Relaxed structures from a DFT study of the reaction N-H* + ZrCp(NMe2)3 → N-Zr(C5H5)(NMe2)2* + HNMe2 (first ligand exchange) on Si(100)-(2×1), with one NH2 and one H on each dimer, and every NH2 on the same side of the row

They can include metastable forms, forms that only their symmetry keeps from distorting, and reference structures, such as a clean host or a free molecule. Many lattices were held, and may come from another functional. Learned potentials proposed many of the starting structures, and made any amorphous part.

A slab (11 C, 51 H, 7 N, 56 Si and 1 Zr atoms), relaxed in r2SCAN+rVV10 with the first 32 atoms held:
126
Lattice="10.8715 0 0 0 10.8715 0 0 0 30" pbc="T T F"
H 0.806 0.806 6.006
H 6.239 0.804 6
H 1.912 1.912 6.006
H 7.35 1.914 6
H 3.524 3.524 6.006
H 8.957 3.522 6
H 4.63 4.63 6.006
H 10.068 4.632 6
H 0.804 6.239 6
H 6.242 6.242 6.006
H 7.348 7.348 6.006
H 1.914 7.35 6
H 3.522 8.957 6
H 8.959 8.959 6.006
H 4.632 10.068 6
H 10.066 10.066 6.006
Si 0 0 6.928
Si 5.436 0 6.928
Si 2.718 2.718 6.928
Si 8.154 2.718 6.928
Si 0 5.436 6.928
Si 5.436 5.436 6.928
Si 2.718 8.154 6.928
Si 8.154 8.154 6.928
Si 4.077 1.359 8.287
Si 9.513 1.359 8.287
Si 1.359 4.077 8.287
Si 6.795 4.077 8.287
Si 4.077 6.795 8.287
Si 9.513 6.795 8.287
Si 1.359 9.513 8.287
Si 6.795 9.513 8.287
Si 8.131 0.027 9.644
Si 5.461 2.696 9.643
Si 10.847 2.74 9.641
Si 8.176 5.41 9.642
Si 2.697 5.459 9.644
Si 0.023 8.134 9.642
Si 5.411 8.176 9.64
Si 2.739 10.85 9.644
Si 1.354 1.359 10.919
Si 4.082 4.077 10.919
Si 6.79 6.79 10.912
Si 9.515 9.518 10.917
Si 6.798 1.364 11.085
Si 9.508 4.069 11.081
Si 1.36 6.797 11.079
Si 4.079 9.513 11.078
Si 0.001 0 12.246
Si 2.725 2.71 12.226
Si 5.447 5.427 12.243
Si 8.15 8.152 12.215
Si 8.163 2.709 12.498
Si 0.001 5.427 12.468
Si 2.722 8.154 12.478
Si 5.448 10.864 12.475
Si 4.009 1.422 13.71
Si 1.442 4.002 13.708
Si 6.73 4.144 13.746
Si 4.155 6.723 13.717
Si 9.431 6.861 13.691
Si 6.884 9.433 13.715
Si 1.293 9.585 13.727
Si 9.605 1.287 13.756
Si 2.219 0.51 14.94
Si 4.901 3.232 14.914
Si 7.646 5.965 14.935
Si 10.371 8.628 14.914
Si 0.525 2.243 14.981
Si 3.2 4.958 14.95
Si 5.925 7.657 14.963
Si 8.674 10.357 14.968
H 2.624 0.134 16.333
H 5.218 2.846 16.324
H 8.046 5.64 16.339
H 10.775 8.167 16.271
H 7.491 0.704 16.52
N 2.698 5.477 16.526
N 0.211 2.816 16.595
H 10.787 3.785 16.642
N 5.414 7.972 16.599
N 8.168 10.819 16.613
H 4.553 8.501 16.693
H 8.351 3.359 16.902
H 2.256 4.784 17.119
H 3.373 6.016 17.058
H 7.673 10.05 17.098
H 10.463 2.267 17.193
H 6.106 8.353 17.244
H 0.187 10.392 17.165
H 7.012 2.309 17.377
C 7.806 2.95 17.77
H 7.295 3.803 18.25
C 0.046 10.231 18.225
H 9.901 8.249 18.304
H 5.16 10.141 18.443
H 6.216 0.649 18.69
N 8.656 2.251 18.702
C 10.311 9.103 18.826
H 10.085 3.823 18.9
N 7.183 9.645 18.942
H 0.897 1.219 19.099
C 6.007 10.496 19.053
C 0.418 0.26 19.248
Zr 8.751 0.233 19.275
H 6.105 7.888 19.441
C 9.413 3.194 19.508
H 7.862 7.771 19.603
C 7.01 8.443 19.736
H 8.745 3.877 20.057
H 5.655 10.6 20.092
H 10.027 2.674 20.249
C 10.31 9.304 20.221
H 6.941 2.288 20.549
C 0.033 10.563 20.485
H 6.912 8.663 20.814
H 9.906 8.62 20.955
N 8.109 0.659 21.223
H 0.172 0.139 21.459
C 7.188 1.757 21.47
H 6.247 1.399 21.919
H 7.618 2.485 22.179
H 9.035 10.014 22.368
C 8.374 0 22.485
H 7.443 10.51 22.952
H 8.837 0.692 23.211

A slab (11 C, 51 H, 7 N, 56 Si and 1 Zr atoms), relaxed in r2SCAN+rVV10 with the first 32 atoms held:
126
Lattice="10.8715 0 0 0 10.8715 0 0 0 30" pbc="T T F"
H 0.806 0.806 6.006
H 6.239 0.804 6
H 1.912 1.912 6.006
H 7.35 1.914 6
H 3.524 3.524 6.006
H 8.957 3.522 6
H 4.63 4.63 6.006
H 10.068 4.632 6
H 0.804 6.239 6
H 6.242 6.242 6.006
H 7.348 7.348 6.006
H 1.914 7.35 6
H 3.522 8.957 6
H 8.959 8.959 6.006
H 4.632 10.068 6
H 10.066 10.066 6.006
Si 0 0 6.928
Si 5.436 0 6.928
Si 2.718 2.718 6.928
Si 8.154 2.718 6.928
Si 0 5.436 6.928
Si 5.436 5.436 6.928
Si 2.718 8.154 6.928
Si 8.154 8.154 6.928
Si 4.077 1.359 8.287
Si 9.513 1.359 8.287
Si 1.359 4.077 8.287
Si 6.795 4.077 8.287
Si 4.077 6.795 8.287
Si 9.513 6.795 8.287
Si 1.359 9.513 8.287
Si 6.795 9.513 8.287
Si 8.134 0.026 9.645
Si 5.473 2.685 9.636
Si 10.845 2.739 9.644
Si 8.177 5.412 9.648
Si 2.695 5.461 9.637
Si 0.012 8.143 9.644
Si 5.413 8.174 9.642
Si 2.736 10.851 9.646
Si 1.341 1.35 10.925
Si 4.091 4.072 10.889
Si 6.798 6.8 10.922
Si 9.51 9.527 10.936
Si 6.812 1.363 11.09
Si 9.504 4.063 11.089
Si 1.348 6.798 11.064
Si 4.084 9.516 11.077
Si 2.736 2.711 12.19
Si 5.452 5.41 12.218
Si 8.143 8.171 12.248
Si 10.856 0.01 12.282
Si 8.179 2.693 12.524
Si 10.867 5.433 12.462
Si 2.706 8.156 12.452
Si 5.465 10.86 12.475
Si 4.022 1.431 13.671
Si 1.458 4.001 13.662
Si 6.726 4.134 13.741
Si 4.134 6.707 13.653
Si 9.439 6.873 13.707
Si 1.293 9.575 13.732
Si 9.594 1.27 13.833
Si 6.886 9.457 13.775
Si 2.252 0.509 14.901
Si 4.893 3.228 14.904
Si 3.201 4.957 14.918
Si 7.626 5.976 14.909
Si 5.888 7.626 14.904
Si 10.374 8.637 14.946
Si 0.576 2.254 14.958
Si 8.652 10.345 15.123
H 2.696 0.153 16.288
H 7.802 2.191 16.345
H 5.197 2.825 16.314
H 7.966 5.731 16.348
H 10.799 8.145 16.29
N 2.71 5.495 16.497
N 0.404 2.893 16.572
H 8.76 3.657 16.598
H 0.25 3.895 16.587
N 5.317 7.776 16.556
H 7.174 0.089 16.705
H 4.695 8.545 16.773
N 8.152 10.657 16.758
H 3.37 6.121 16.948
C 8.102 2.926 17.093
H 2.406 4.775 17.142
H 0.573 10.441 17.104
H 10.566 2.454 17.166
H 5.996 7.663 17.295
H 7.204 3.486 17.406
H 7.499 8.84 17.998
N 8.749 2.294 18.221
C 0.314 10.411 18.153
H 10.448 8.333 18.408
H 5.759 10.349 18.549
H 9.877 4.02 18.734
Zr 8.831 0.263 18.778
H 0.824 1.594 18.839
C 10.659 9.299 18.845
N 7.392 9.077 18.986
C 0.442 0.61 19.073
H 5.285 8.72 19.084
C 9.146 3.316 19.172
C 6.015 9.528 19.224
H 6.533 2.108 19.435
H 8.282 3.922 19.494
H 8.671 7.507 19.572
H 6.941 7.122 19.708
C 7.693 7.914 19.827
H 9.591 2.876 20.069
C 10.45 9.681 20.189
H 5.939 9.893 20.248
C 10.858 0.157 20.331
C 6.652 1.71 20.446
N 7.767 0.786 20.523
H 5.698 1.232 20.734
H 7.7 8.222 20.875
H 10.058 9.05 20.974
H 6.789 2.563 21.133
H 10.809 0.744 21.239
C 7.876 0.298 21.879
H 8.715 10.484 21.998
H 6.963 10.637 22.206
H 8.014 1.128 22.595

A slab (11 C, 51 H, 7 N, 56 Si and 1 Zr atoms), relaxed in r2SCAN+rVV10 with the first 32 atoms held:
126
Lattice="10.8715 0 0 0 10.8715 0 0 0 30" pbc="T T F"
H 0.806 0.806 6.005
H 6.239 0.804 6
H 1.912 1.912 6.005
H 7.35 1.914 6
H 3.524 3.524 6.005
H 8.957 3.522 6
H 4.63 4.63 6.005
H 10.068 4.632 6
H 0.804 6.239 6
H 6.242 6.242 6.005
H 7.348 7.348 6.005
H 1.914 7.35 6
H 3.522 8.957 6
H 8.959 8.959 6.005
H 4.632 10.068 6
H 10.066 10.066 6.005
Si 0 0 6.928
Si 5.436 0 6.928
Si 2.718 2.718 6.928
Si 8.154 2.718 6.928
Si 0 5.436 6.928
Si 5.436 5.436 6.928
Si 2.718 8.154 6.928
Si 8.154 8.154 6.928
Si 4.077 1.359 8.287
Si 9.513 1.359 8.287
Si 1.359 4.077 8.287
Si 6.795 4.077 8.287
Si 4.077 6.795 8.287
Si 9.513 6.795 8.287
Si 1.359 9.513 8.287
Si 6.795 9.513 8.287
Si 8.129 0.025 9.638
Si 5.457 2.696 9.644
Si 10.848 2.742 9.642
Si 8.178 5.412 9.643
Si 2.697 5.457 9.641
Si 0.022 8.13 9.643
Si 5.413 8.176 9.641
Si 2.739 10.851 9.644
Si 1.356 1.361 10.92
Si 4.074 4.076 10.922
Si 6.797 6.796 10.915
Si 9.509 9.517 10.911
Si 6.798 1.362 11.079
Si 9.515 4.077 11.083
Si 1.36 6.788 11.077
Si 4.076 9.511 11.079
Si 10.865 0 12.231
Si 2.711 2.72 12.242
Si 5.448 5.429 12.232
Si 8.16 8.154 12.229
Si 8.165 2.71 12.482
Si 0.015 5.424 12.483
Si 2.721 8.143 12.473
Si 5.443 10.868 12.472
Si 9.583 1.274 13.737
Si 4.009 1.427 13.711
Si 6.738 4.149 13.722
Si 4.162 6.716 13.716
Si 9.45 6.867 13.706
Si 6.868 9.433 13.719
Si 1.282 9.574 13.704
Si 1.432 3.991 13.754
Si 2.22 0.484 14.909
Si 4.939 3.217 14.923
Si 7.652 5.963 14.916
Si 10.363 8.662 14.929
Si 0.508 2.173 14.983
Si 3.234 4.947 14.966
Si 5.922 7.668 14.96
Si 8.637 10.354 14.972
H 2.567 0.088 16.305
H 5.342 2.79 16.3
H 8.068 5.617 16.31
H 10.747 8.278 16.326
N 5.403 8.193 16.533
N 2.917 5.517 16.594
H 2.41 6.395 16.639
N 8.135 10.643 16.619
H 7.282 0.307 16.745
N 0.084 2.383 16.659
H 10.274 3.087 16.912
H 7.644 3.204 17.02
H 4.915 7.507 17.099
H 6.093 8.684 17.091
H 8.85 0.172 17.219
H 2.469 4.862 17.226
H 0.822 2.34 17.352
H 5.789 4.883 17.414
H 3.584 2.839 17.63
H 3.883 0.22 18.077
C 7.775 3.197 18.117
H 8.178 2.222 18.402
H 8.535 3.963 18.353
C 6.019 4.779 18.487
C 3.436 2.341 18.579
H 6.745 5.571 18.739
C 3.616 0.96 18.82
N 6.537 3.467 18.814
H 5.096 4.988 19.039
H 7.066 9.475 19
H 5.331 9.744 19.262
C 6.319 9.871 19.708
H 8.692 0.214 19.842
C 3.124 2.961 19.813
N 6.582 0.389 20.008
H 2.948 4.017 19.975
Zr 5.535 2.169 20.064
C 3.391 0.722 20.199
C 7.921 0.535 20.562
H 6.372 9.244 20.614
H 3.46 10.635 20.697
H 8.129 1.578 20.829
C 3.087 1.955 20.813
H 6.783 4.81 21.325
H 8.053 10.801 21.474
H 2.881 2.115 21.862
N 6.008 2.956 21.92
C 6.544 4.259 22.238
H 7.469 4.179 22.835
H 5.836 4.866 22.829
H 5.306 1.209 22.86
C 5.693 2.203 23.114
H 6.585 2.053 23.743
H 4.935 2.706 23.741

A slab (11 C, 51 H, 7 N, 56 Si and 1 Zr atoms), relaxed in r2SCAN+rVV10 with the first 32 atoms held:
126
Lattice="10.8715 0 0 0 10.8715 0 0 0 30" pbc="T T F"
H 0.806 0.806 6.005
H 6.239 0.804 6
H 1.912 1.912 6.005
H 7.35 1.914 6
H 3.524 3.524 6.005
H 8.957 3.522 6
H 4.63 4.63 6.005
H 10.068 4.632 6
H 0.804 6.239 6
H 6.242 6.242 6.005
H 7.348 7.348 6.005
H 1.914 7.35 6
H 3.522 8.957 6
H 8.959 8.959 6.005
H 4.632 10.068 6
H 10.066 10.066 6.005
Si 0 0 6.928
Si 5.436 0 6.928
Si 2.718 2.718 6.928
Si 8.154 2.718 6.928
Si 0 5.436 6.928
Si 5.436 5.436 6.928
Si 2.718 8.154 6.928
Si 8.154 8.154 6.928
Si 4.077 1.359 8.287
Si 9.513 1.359 8.287
Si 1.359 4.077 8.287
Si 6.795 4.077 8.287
Si 4.077 6.795 8.287
Si 9.513 6.795 8.287
Si 1.359 9.513 8.287
Si 6.795 9.513 8.287
Si 8.129 0.026 9.639
Si 5.462 2.695 9.642
Si 10.847 2.741 9.642
Si 8.176 5.41 9.642
Si 2.698 5.458 9.64
Si 0.022 8.135 9.642
Si 5.413 8.175 9.643
Si 2.737 10.848 9.643
Si 1.352 1.356 10.918
Si 4.081 4.077 10.916
Si 6.795 6.793 10.917
Si 9.511 9.522 10.915
Si 6.801 1.362 11.082
Si 9.509 4.072 11.083
Si 1.362 6.795 11.073
Si 4.075 9.512 11.08
Si 10.858 0.01 12.246
Si 2.724 2.709 12.221
Si 5.446 5.427 12.24
Si 8.161 8.153 12.223
Si 8.165 2.705 12.496
Si 0.011 5.429 12.465
Si 2.72 8.147 12.478
Si 5.442 10.868 12.472
Si 4.012 1.429 13.712
Si 1.442 3.996 13.702
Si 6.731 4.143 13.732
Si 4.16 6.717 13.724
Si 9.45 6.864 13.7
Si 6.87 9.431 13.71
Si 1.281 9.582 13.71
Si 9.588 1.284 13.773
Si 2.217 0.497 14.913
Si 4.921 3.224 14.933
Si 7.656 5.959 14.912
Si 10.365 8.654 14.927
Si 0.54 2.224 14.977
Si 3.205 4.95 14.956
Si 5.929 7.668 14.958
Si 8.636 10.341 14.978
H 2.563 0.095 16.309
H 5.308 2.795 16.314
H 8.087 5.622 16.302
H 10.748 8.267 16.324
N 5.432 8.214 16.53
N 0.319 2.7 16.638
N 2.783 5.483 16.568
H 2.477 6.447 16.632
N 8.109 10.569 16.63
H 7.339 0.34 16.789
H 10.371 3.23 16.904
H 7.668 3.2 17.015
H 6.117 8.763 17.039
H 2.111 4.893 17.05
H 5.002 7.532 17.144
H 8.829 10.758 17.317
H 0.59 2.064 17.377
H 5.866 4.937 17.406
H 3.613 3.297 17.795
H 3.813 0.627 17.992
C 7.826 3.215 18.108
H 8.619 3.959 18.306
H 8.2 2.232 18.409
C 6.133 4.866 18.475
C 3.47 2.711 18.692
H 6.894 5.639 18.67
C 3.584 1.307 18.802
N 6.617 3.548 18.829
H 6.918 9.535 18.965
H 5.239 5.125 19.053
H 5.204 9.966 19.101
C 6.161 9.987 19.625
H 8.623 0.117 19.864
N 6.532 0.466 19.985
C 3.202 3.228 19.981
Zr 5.574 2.298 20.098
C 3.366 0.953 20.159
H 3.075 4.273 20.236
H 6.083 9.337 20.513
C 7.862 0.473 20.579
H 3.395 10.823 20.567
H 8.148 1.481 20.897
C 3.13 2.139 20.886
H 7.102 4.787 21.366
H 7.919 10.688 21.462
H 2.944 2.21 21.95
N 6.148 3.018 21.951
C 6.821 4.254 22.278
H 5.3 1.329 22.878
H 7.74 4.069 22.86
H 6.188 4.922 22.888
C 5.784 2.278 23.139
H 6.67 2.033 23.748
H 5.09 2.839 23.79

A slab (11 C, 51 H, 7 N, 56 Si and 1 Zr atoms), relaxed in r2SCAN+rVV10 with the first 32 atoms held:
126
Lattice="10.8715 0 0 0 10.8715 0 0 0 30" pbc="T T F"
H 0.806 0.806 6.005
H 6.239 0.804 6
H 1.912 1.912 6.005
H 7.35 1.914 6
H 3.524 3.524 6.005
H 8.957 3.522 6
H 4.63 4.63 6.005
H 10.068 4.632 6
H 0.804 6.239 6
H 6.242 6.242 6.005
H 7.348 7.348 6.005
H 1.914 7.35 6
H 3.522 8.957 6
H 8.959 8.959 6.005
H 4.632 10.068 6
H 10.066 10.066 6.005
Si 0 0 6.928
Si 5.436 0 6.928
Si 2.718 2.718 6.928
Si 8.154 2.718 6.928
Si 0 5.436 6.928
Si 5.436 5.436 6.928
Si 2.718 8.154 6.928
Si 8.154 8.154 6.928
Si 4.077 1.359 8.287
Si 9.513 1.359 8.287
Si 1.359 4.077 8.287
Si 6.795 4.077 8.287
Si 4.077 6.795 8.287
Si 9.513 6.795 8.287
Si 1.359 9.513 8.287
Si 6.795 9.513 8.287
Si 8.131 0.021 9.638
Si 5.451 2.698 9.644
Si 10.848 2.746 9.645
Si 8.179 5.416 9.641
Si 2.692 5.457 9.642
Si 0.024 8.123 9.64
Si 5.414 8.177 9.643
Si 2.74 10.854 9.641
Si 1.364 1.37 10.919
Si 4.065 4.076 10.926
Si 6.801 6.796 10.917
Si 9.51 9.502 10.907
Si 6.796 1.361 11.07
Si 9.517 4.089 11.085
Si 1.355 6.784 11.084
Si 4.072 9.513 11.075
Si 5.444 5.431 12.224
Si 8.163 8.148 12.244
Si 0.009 10.856 12.204
Si 2.71 2.724 12.264
Si 8.156 2.723 12.463
Si 0.006 5.432 12.51
Si 2.721 8.14 12.468
Si 5.443 10.869 12.463
Si 9.598 1.282 13.67
Si 4.026 1.429 13.718
Si 6.72 4.142 13.715
Si 4.167 6.722 13.705
Si 6.872 9.449 13.714
Si 1.289 9.576 13.697
Si 1.422 3.995 13.785
Si 9.448 6.876 13.755
Si 2.228 0.49 14.894
Si 4.92 3.237 14.936
Si 7.632 5.939 14.927
Si 10.36 8.702 14.941
Si 8.658 10.41 14.935
Si 0.481 2.167 14.967
Si 3.21 4.981 14.966
Si 5.954 7.663 14.951
H 2.608 0.083 16.286
H 5.324 2.856 16.33
H 7.936 5.564 16.342
H 10.743 8.402 16.352
N 2.747 5.625 16.494
N 8.335 0.097 16.571
H 7.68 0.872 16.622
N 10.724 2.434 16.564
N 5.688 8.126 16.614
H 10.036 1.731 16.83
H 5.006 8.847 16.816
H 0.101 6.195 16.853
H 3.322 6.321 16.942
H 2.113 5.179 17.148
H 7.999 10.245 17.2
H 0.511 2.539 17.336
H 9.998 4.801 17.311
H 5.656 7.401 17.319
H 2.864 2.482 17.622
C 10.429 5.729 17.689
H 9.61 6.42 17.959
H 1.518 0.429 18.316
H 8.432 3.559 18.262
H 1.612 7.187 18.38
C 2.799 2.764 18.688
H 2.893 3.853 18.75
N 0.447 5.473 18.811
H 9.404 1.191 19.032
H 3.681 2.328 19.186
C 1.091 6.71 19.226
C 1.52 0.856 19.332
N 1.565 2.304 19.308
C 8.719 3.291 19.27
H 0.358 7.451 19.592
C 9.239 2.044 19.677
H 2.401 0.445 19.851
H 0.63 0.498 19.852
Zr 0.293 3.777 20.024
H 1.816 6.524 20.021
C 8.668 4.137 20.405
H 8.326 5.164 20.415
C 9.504 2.11 21.066
C 9.148 3.403 21.518
H 9.915 1.318 21.678
H 2.886 2.952 21.701
N 1.366 4.39 21.668
H 10.832 5.932 21.966
C 2.503 3.772 22.312
H 9.235 3.767 22.533
H 3.318 4.497 22.465
C 0.826 5.474 22.461
H 1.57 6.274 22.609
H 2.242 3.368 23.304
H 0.502 5.138 23.461

A slab (11 C, 51 H, 7 N, 56 Si and 1 Zr atoms), relaxed in r2SCAN+rVV10 with the first 32 atoms held:
126
Lattice="10.8715 0 0 0 10.8715 0 0 0 30" pbc="T T F"
H 0.806 0.806 6.006
H 6.239 0.804 6
H 1.912 1.912 6.006
H 7.35 1.914 6
H 3.524 3.524 6.006
H 8.957 3.522 6
H 4.63 4.63 6.006
H 10.068 4.632 6
H 0.804 6.239 6
H 6.242 6.242 6.006
H 7.348 7.348 6.006
H 1.914 7.35 6
H 3.522 8.957 6
H 8.959 8.959 6.006
H 4.632 10.068 6
H 10.066 10.066 6.006
Si 0 0 6.928
Si 5.436 0 6.928
Si 2.718 2.718 6.928
Si 8.154 2.718 6.928
Si 0 5.436 6.928
Si 5.436 5.436 6.928
Si 2.718 8.154 6.928
Si 8.154 8.154 6.928
Si 4.077 1.359 8.287
Si 9.513 1.359 8.287
Si 1.359 4.077 8.287
Si 6.795 4.077 8.287
Si 4.077 6.795 8.287
Si 9.513 6.795 8.287
Si 1.359 9.513 8.287
Si 6.795 9.513 8.287
Si 8.134 0.025 9.644
Si 5.466 2.695 9.641
Si 10.845 2.74 9.645
Si 8.176 5.407 9.64
Si 2.696 5.46 9.642
Si 0.023 8.137 9.644
Si 5.413 8.175 9.642
Si 2.733 10.85 9.642
Si 1.346 1.353 10.923
Si 4.086 4.079 10.911
Si 6.794 6.785 10.912
Si 9.519 9.524 10.925
Si 6.807 1.367 11.085
Si 9.504 4.071 11.085
Si 1.357 6.796 11.077
Si 4.074 9.514 11.073
Si 2.729 2.709 12.209
Si 5.442 5.43 12.244
Si 8.169 8.133 12.212
Si 10.86 0.013 12.273
Si 8.164 2.713 12.512
Si 0 5.427 12.467
Si 2.721 8.151 12.474
Si 5.445 10.869 12.46
Si 4.016 1.432 13.699
Si 1.454 4.005 13.684
Si 6.719 4.147 13.75
Si 4.161 6.734 13.722
Si 9.448 6.864 13.719
Si 6.886 9.431 13.672
Si 1.287 9.573 13.727
Si 9.596 1.302 13.803
Si 2.238 0.493 14.915
Si 4.897 3.23 14.934
Si 3.217 4.957 14.943
Si 7.642 5.961 14.937
Si 5.953 7.688 14.947
Si 10.353 8.667 14.935
Si 0.576 2.245 14.981
Si 8.609 10.371 14.968
H 2.655 0.108 16.302
H 5.205 2.844 16.344
H 8.026 5.622 16.345
H 10.73 8.263 16.33
N 7.92 10.761 16.498
N 0.448 2.845 16.611
N 2.865 5.427 16.589
N 5.648 8.239 16.581
H 5.064 9.067 16.65
H 10.826 3.722 16.727
H 2.368 6.305 16.7
H 7.43 2.55 16.881
H 7.384 10.029 16.953
H 2.385 4.71 17.125
H 8.361 0.505 17.174
H 5.284 7.537 17.217
H 0.248 2.228 17.397
H 8.777 3.503 17.502
H 0.261 10.78 17.455
C 7.837 3.026 17.786
H 7.127 3.82 18.078
H 6.319 0.965 18.28
H 2.26 1.3 18.304
C -0.001 10.711 18.526
H 9.791 10.537 18.589
N 8.042 2.054 18.846
H 9.697 5.085 18.832
H 0.5 9.811 18.917
C 6.777 1.412 19.175
N 0.391 1.026 19.274
C 1.836 1.149 19.308
H 1.267 4.097 19.358
H 6.045 2.135 19.576
H 2.294 0.235 19.718
C 10.017 4.634 19.762
H 6.924 0.623 19.916
H 2.145 1.986 19.935
C 0.431 4.127 20.045
Zr 9.692 2.077 20.134
C 9.211 4.457 20.913
H 8.171 4.743 21.005
C 0.428 3.641 21.376
H 10.597 10.182 21.421
N 9.101 0.766 21.602
H 1.261 3.179 21.89
C 10.009 3.852 21.915
H 7.506 2.053 22.1
H 9.078 9.592 22.129
C 9.77 10.448 22.083
H 7.231 0.354 22.502
C 8 1.142 22.464
H 9.686 3.587 22.912
H 10.176 10.589 23.098
H 8.33 1.33 23.499

A slab (28 H, 4 N and 56 Si atoms), relaxed in r2SCAN+rVV10 with the first 32 atoms held:
88
Lattice="10.8715 0 0 0 10.8715 0 0 0 30" pbc="T T F"
H 0.806 0.806 6.006
H 6.239 0.804 6
H 1.912 1.912 6.006
H 7.35 1.914 6
H 3.524 3.524 6.006
H 8.957 3.522 6
H 4.63 4.63 6.006
H 10.068 4.632 6
H 0.804 6.239 6
H 6.242 6.242 6.006
H 7.348 7.348 6.006
H 1.914 7.35 6
H 3.522 8.957 6
H 8.959 8.959 6.006
H 4.632 10.068 6
H 10.066 10.066 6.006
Si 0 0 6.928
Si 5.436 0 6.928
Si 2.718 2.718 6.928
Si 8.154 2.718 6.928
Si 0 5.436 6.928
Si 5.436 5.436 6.928
Si 2.718 8.154 6.928
Si 8.154 8.154 6.928
Si 4.077 1.359 8.287
Si 9.513 1.359 8.287
Si 1.359 4.077 8.287
Si 6.795 4.077 8.287
Si 4.077 6.795 8.287
Si 9.513 6.795 8.287
Si 1.359 9.513 8.287
Si 6.795 9.513 8.287
Si 8.131 0.022 9.644
Si 5.46 2.692 9.641
Si 10.85 2.741 9.642
Si 8.176 5.416 9.642
Si 2.695 5.459 9.643
Si 0.02 8.132 9.643
Si 5.414 8.177 9.643
Si 2.743 10.849 9.642
Si 1.362 1.359 10.914
Si 4.078 4.073 10.914
Si 6.797 6.8 10.921
Si 9.508 9.51 10.922
Si 6.792 1.355 11.082
Si 9.512 4.078 11.076
Si 1.358 6.798 11.079
Si 4.08 9.514 11.081
Si 2.726 2.71 12.233
Si 5.444 5.427 12.227
Si 0.008 10.866 12.229
Si 8.148 8.159 12.251
Si 8.16 2.711 12.472
Si 0.001 5.434 12.475
Si 2.722 8.154 12.476
Si 5.445 10.859 12.489
Si 9.603 1.291 13.711
Si 4.01 1.426 13.722
Si 1.441 4.005 13.711
Si 6.724 4.137 13.717
Si 4.152 6.711 13.706
Si 9.444 6.866 13.726
Si 1.291 9.585 13.724
Si 6.872 9.44 13.762
Si 2.205 0.513 14.936
Si 4.919 3.233 14.923
Si 7.648 5.933 14.93
Si 10.37 8.659 14.939
Si 0.512 2.237 14.958
Si 3.203 4.954 14.955
Si 5.923 7.621 14.965
Si 8.691 10.389 14.964
H 2.58 0.135 16.336
H 5.302 2.857 16.323
H 8.019 5.56 16.334
H 10.736 8.295 16.343
N 2.683 5.489 16.516
N 8.459 0.045 16.615
N 0.188 2.763 16.59
N 5.383 7.851 16.613
H 10.528 3.623 16.667
H 7.838 0.834 16.753
H 4.632 8.517 16.753
H 2.19 4.82 17.095
H 3.358 6.014 17.061
H 10.635 2.066 17.192
H 6.091 7.998 17.323
H 8.255 10.21 17.31

A slab (9 C, 44 H, 6 N, 56 Si and 1 Zr atoms), relaxed in r2SCAN+rVV10 with the first 32 atoms held:
116
Lattice="10.8715 0 0 0 10.8715 0 0 0 30" pbc="T T F"
H 0.806 0.806 6.005
H 6.239 0.804 6
H 1.912 1.912 6.005
H 7.35 1.914 6
H 3.524 3.524 6.005
H 8.957 3.522 6
H 4.63 4.63 6.005
H 10.068 4.632 6
H 0.804 6.239 6
H 6.242 6.242 6.005
H 7.348 7.348 6.005
H 1.914 7.35 6
H 3.522 8.957 6
H 8.959 8.959 6.005
H 4.632 10.068 6
H 10.066 10.066 6.005
Si 0 0 6.928
Si 5.436 0 6.928
Si 2.718 2.718 6.928
Si 8.154 2.718 6.928
Si 0 5.436 6.928
Si 5.436 5.436 6.928
Si 2.718 8.154 6.928
Si 8.154 8.154 6.928
Si 4.077 1.359 8.287
Si 9.513 1.359 8.287
Si 1.359 4.077 8.287
Si 6.795 4.077 8.287
Si 4.077 6.795 8.287
Si 9.513 6.795 8.287
Si 1.359 9.513 8.287
Si 6.795 9.513 8.287
Si 8.132 0.024 9.642
Si 5.452 2.697 9.645
Si 10.847 2.74 9.641
Si 8.177 5.416 9.642
Si 2.696 5.459 9.643
Si 0.023 8.125 9.641
Si 5.411 8.177 9.641
Si 2.746 10.85 9.64
Si 1.367 1.363 10.91
Si 4.07 4.078 10.927
Si 6.792 6.797 10.917
Si 9.513 9.507 10.911
Si 6.794 1.361 11.077
Si 9.512 4.079 11.079
Si 1.357 6.788 11.084
Si 4.078 9.512 11.08
Si 2.698 2.73 12.247
Si 5.446 5.427 12.237
Si 8.145 8.162 12.233
Si 0.027 10.85 12.211
Si 8.159 2.713 12.474
Si 0.008 5.418 12.489
Si 2.726 8.142 12.476
Si 5.442 10.869 12.477
Si 9.632 1.286 13.668
Si 3.994 1.429 13.702
Si 6.728 4.14 13.736
Si 4.173 6.728 13.718
Si 9.426 6.857 13.699
Si 6.882 9.457 13.744
Si 1.299 9.574 13.724
Si 1.421 3.992 13.777
Si 2.208 0.513 14.926
Si 4.909 3.219 14.921
Si 7.644 5.944 14.941
Si 10.356 8.64 14.91
Si 8.709 10.409 14.926
Si 0.46 2.204 15.029
Si 3.238 4.962 14.967
Si 5.955 7.671 14.974
H 2.666 0.119 16.297
H 5.254 2.82 16.324
H 8.04 5.587 16.339
H 10.704 8.201 16.297
H 7.868 1.024 16.536
N 8.456 0.192 16.555
N 10.801 2.565 16.624
N 3.009 5.497 16.611
N 5.648 8.166 16.62
H 2.481 6.352 16.743
H 5.118 9.024 16.731
H 10.86 3.562 16.824
H 5.245 7.455 17.221
H 0.749 9.917 17.238
H 8.006 10.417 17.199
H 2.704 4.815 17.294
H 6.839 2.974 17.768
H 8.402 3.745 18.107
C 0.508 10.272 18.229
Zr 10.125 1.622 18.425
C 7.616 3.114 18.537
H 1.758 3.268 18.49
H 2.25 0.706 18.709
H 9.428 9.29 18.659
H 6.31 0.832 18.859
C 1.308 0.268 19.013
N 8.158 1.848 19.006
C 10.225 9.949 18.978
H 1.39 4.796 19.33
C 1.289 3.697 19.383
H 7.156 3.687 19.359
N 10.775 3.298 19.475
C 7.125 1.024 19.58
H 7.524 0.058 19.897
C 0.644 0.484 20.242
C 10.306 10.624 20.218
H 1.881 3.369 20.258
H 6.659 1.503 20.457
C 10.186 3.81 20.692
H 10.223 4.911 20.723
H 9.144 3.498 20.778
H 0.987 1.116 21.05
H 9.573 10.594 21.012
H 10.721 3.45 21.591
